## gas-phase reaction SnMe(NMe2)3 + HF → SnF(NMe2)3 + CH4
transition-state theory on r2SCAN-D4//PBE0-D3(BJ) results
remark: not checked against measurements; the barrier from the reactants' complex may be much higher
log10 of the effective first-order rate constant in s⁻¹ for 100 Pa of coreactant at 200 °C: -4.9
log10 of the effective first-order rate constant in s⁻¹ for 100 Pa of coreactant at 300 °C: -3.6
log10 of the effective first-order rate constant in s⁻¹ for 100 Pa of coreactant at 400 °C: -2.7

## 4H-carborundum, molybdenum replacing silicon (Mo_Si), in its lowest form at each charge
DD-r2SCAN results
remark: not checked against measurements
relaxation volume in charge state +2 with the Fermi level at the valence band maximum: 5.2 Å^3
relaxation volume at charge +2, Fermi level at the bottom of the conduction band: 6.1 Å^3
slope of defect formation energy vs. (001) biaxial tensile strain, charge state +2, Fermi level at VBM: -221 meV/%
dE_f/dε (uniaxial stress ∥ [100], tensile ε > 0, q = +2, EF = E_VBM): -88 meV/%

## bare GaAs (110) substrate, C atom (bonded to 2 O and C) of intact adsorbed acetic acid, coverage 0.74 per nm²
PBEsol ΔSCF on r2SCAN+rVV10 geometries results
remark: its lab check passed, but had no case like this; less sure, as electrons probably drifted into a level that the hole pulls down
BE(C 1s) relative to E_vac of the surface prior to adsorption (single-line experimental calibration): 293.36 eV

## gas-phase reaction Sc(NHMe)3 → Sc(NHMe)2 + NHMe
CCSD(T)//PBE0-D3(BJ) results
remark: not checked against measurements
bond dissociation energy at 298 K (as an enthalpy): 396.7 kJ/mol